crystal & space group & system & theory & remark & result \\
\hline
Rh (elemental rhodium) & Fm3̄m & freestanding (100) thin film (t = 0.76 nm), thickness: 4 atomic layers, top-side adsorbate: ordered Cl at 6.9 atoms/nm², temperature: 300 K, transport direction: [011] & r2SCAN meta-GGA & not checked against measurements & ballistic conductance per width 14.0 G₀/nm; ballistic conductance per cross-sectional area 1.42 ×10¹⁵ S/m²; ratio to the bulk's ballistic conductance per area 0.614; ratio to the bulk's conductivity (at the same constant relaxation time) 0.366 \\
amorphous InGaZnO₄ generated with a cooling rate of 270 K/ps & - & O atom (bonded to 1 In and 3 Ga; to 1 In and 2 Ga without the defect; 2.51 Å from the defect) at interstitial H (charge -1; as H on metal; nearest metals Ga at 1.7 Å, Zn at 1.8 Å, Zn at 2.6 Å, In at 3.0 Å and Ga at 3.1 Å) & LAK on r2SCAN geometries & such values missed their lab check; a learned potential made the glass; usually not the lowest form at this charge & quadrupole coupling C_Q of ¹⁷O -2.23 MHz \\
amorphous Al₂O₃ on an amorphous InGaZnO₄ substrate & - & Zn atom (bonded to 3 O at 1.89 to 2.07 Å and 1 F at 2.09 Å; bonded to the added F; 1.8 Å into the amorphous InGaZnO4 from the interface) at an O vacancy with added F (charge +1; 2.3 Å into the amorphous InGaZnO4 from the interface) in a stack & HSE06 hybrid DFT & one small model of the interface & intrinsic-atomic-orbital (IAO) charge of Zn (ground state) 1.53 e \\
fluorinated monoclinic HfO2(-111), with 18.3 F per nm² & - & reaction Hf* + CO(g) → Hf(CO)* at a top Hf atom (originally bonded to already come out onto the surface, 6.3 Å from its site, and has 6 F), in a rebuilt form of the surface, 1.31 nm² cell & r2SCAN+rVV10 & not checked against measurements; a state may be metastable; the surface has many rebuilt forms, and lower ones may exist; the surface is metastable, as it has a lower form & reaction energy of the ligand's uptake -0.35 eV \\
regular Hf-O bond near the interface of monoclinic HfO2(001) on amorphous SiO2 & - & 0.3 Å into the monoclinic HfO2 from interface 1, total charge 0, reaction: Hf-O + NH3 → Hf-NH2 + H-O & HSE06 hybrid DFT & one path at one site in one model; not checked against measurements & forward barrier 2.22 eV; reverse barrier 0.81 eV; reaction energy (final less initial state) 1.41 eV \\
AlMeCl2 adsorbed on bare CoSi2(111), ending in a Si-Co-Si trilayer & - & coverage 0.91 per nm², reacted: split into AlCl2 (on Co) and CH3 (on Si), 1 Al-C bond opened & rev-vdW-DF2 & not checked against measurements; counts from the monomer, though the vapour can be largely dimers; other products may be lower & reactive adsorption energy from the gas (negative if exothermic) -1.89 eV \\
an adlayer of acac on Sc/Si-terminated ScSi(010) (axes c < a < b) & - & 1.16 nm² cell, acac: acetylacetonate & rev-vdW-DF2 & not checked against measurements; lies above a mixture of thinner and denser layers in rev-vdW-DF2 & mean formation energy per adsorbate (1.7 per nm², against CH4(g), H2O(g) and H2(g)) 2.15 eV \\
OH-covered Cu₂O(100) (5.6 bridging OH per nm²), a model for native Cu oxide & - & reaction O-H* + Ru(dmpd)2 → O-Ru(dmpd)* + Hdmpd (Ru(dmpd)2 = bis(2,4-dimethylpentadienyl)ruthenium), 10 Pa gas pressure, 1.43 nm² cell & transition-state theory on HSE06-D3(BJ)//r2SCAN+rVV10 & r2SCAN+rVV10 missed its lab check on sticking probabilities; the saddle may be that of another motion & Arrhenius activation energy of the reaction from the adsorbed state (250 °C) 1.23 eV; log10 of the rate constant of the reaction from the adsorbed state in s⁻¹ (250 °C) 1.3; log10 of the reverse rate constant in s⁻¹ (250 °C) 9.7; log10 of the reaction probability per collision (250 °C) -6.9 \\